DFT results

compound, system, theory, remark, minimum E_seg with respect to an equivalent bulk RuAl site (negative if bound) [eV]
CsCl-type RuAl Σ3 (112)[1-10] symmetric tilt boundary with Co replacing Al, solute coverage 1.15 atoms/nm², DFT (r2SCAN), not checked against measurements, -0.18